GaAs, molybdenum substitutional on gallium, in its lowest form at each charge by DFT-HSE06 (remark: a charge isn't stable at this strain) → change in formation energy at a hydrostatic volume change of +1.5% (charge -1, Fermi level at the valence band top) -14 meV, change in formation energy at +2% biaxial strain in the (001) plane in the most favourable orientation (charge -1, Fermi level at the valence band top) -165 meV, change in formation energy at +1% strain under uniaxial stress along [110] in the most favourable orientation (charge -1, Fermi level at the valence band top) -40 meV